Calculated properties

crystal & symmetry & case & method & remark & result \\
\hline
triclinic Ca2O10Pb3Ti & No. 2 & - & MACE-MPA-0+D3(BJ) (machine-learned potential) & - & vt (polycrystal) 2.444 km/s; elastic-constant Debye temperature TD 339.2 K \\
monoclinic AsBiSc4Se2 & No. 10 & neutral scandium vacancy defect (next to 1 As, 2 Bi and 3 Se), 32 atoms per supercell & HSE06 & - & near-Fermi-level density of states (DOS, window half-width ≈ 0.4 eV) 0.306 states/eV per atom \\
monoclinic ordered Ba0.5Ca0.5Cu4P2 & No. 12 & - & r2SCAN & - & near-Fermi-level density of states (DOS, window half-width ≈ 0.4 eV) 0.341 states/eV per atom; ΔH_mix relative to BaCu4P2 (Cmmm) and CaCu4P2 (Cmmm) 29.58 meV atom⁻¹ \\
Mg3YCu3 & P63/m & - & r2SCAN+SOC & - & E_f -0.1 eV atom⁻¹ \\
monoclinic C4RuSr3 & No. 12 & (010) facet, 7.5 Å thick film & PBEsol & - & near-Fermi-level density of states (DOS, window half-width ≈ 0.2 eV) 0.557 states/eV per atom \\
hexagonal Co3Si & No. 194 & silver-on-cobalt substitution, site fraction 1/18 & PBEsol & - & near-Fermi-level density of states (DOS, window half-width ≈ 0.4 eV) 1.354 states/eV per atom \\
cubic Ga2NTi3 & No. 213 & (001) facet, 5.1 Å thick film & PET-MAD-S 1.6 (machine-learned potential) & - & E_surf 2.1 J/m2 \\
hexagonal La2PtSe & No. 194 & (11-20) facet, 10.3 Å thick film & r2SCAN & - & E_surf 0.9 J/m2 \\
tetragonal CrZn4 & No. 87 & - & PBEsol & - & vt (polycrystal) 2.131 km/s; elastic-constant Debye temperature TD 296.8 K \\
monoclinic AlO4W & No. 12 & cobalt-on-aluminum substitution, x_Co = 25% & vdW-DF2 & doubtful & calculated largest gap near EF 0.482 eV \\
As2LaLi3 & - & (10-10) film, thickness of about 11 Å, with substitution of the outermost Li by Na & HSE06 & - & ionization potential 3.2 eV \\
triclinic S2Se2VW & No. 1 & - & r2SCAN+D3(BJ) & doubtful: the cell's symmetry or starting geometry may have kept it from a lower structure & near-Fermi-level density of states (DOS, window half-width ≈ 0.4 eV) 0.501 states/eV per atom \\
tetragonal AlCoMn2 & No. 99 & (110) facet, 6.0 Å thick film & BEEF-vdW & doubtful: it includes the strain energy of another functional's geometry & E_surf 1.9 J/m2 \\
orthorhombic Co5MoTi6 & No. 71 & - & EAM (force field) & - & bulk modulus B0 127 GPa \\
Ru4RhPt3 & P4mm & (110) surface, 9.5 Å film & LDA & - & near-Fermi-level density of states (DOS, window half-width ≈ 0.2 eV) 1.308 states/eV per atom \\
rhombohedral CoFe3Si4 & No. 146 & copper-on-iron substitution, site fraction 1/12 & PET-OMat-S (machine-learned potential) & - & substitution energy 0.8 eV \\